First-principles data

bare Si(100) p(2×2) surface with tilted dimers, Ru atom (in O4Ru; bonded to 4 O) of reacted RuO4 (inserted into a surface Si-Si bond), adsorbate coverage of 0.85 per nm² / r2SCAN ΔSCF on r2SCAN+rVV10 geometries (remark: not checked against measurements; other products may be lower; about the mean of a spin-split line; less sure for a transition metal in a compound) / initial-state part of the Ru 3d5/2 shift (relative to Ru bonded to 4 O in gaseous RuO4) -5.74 eV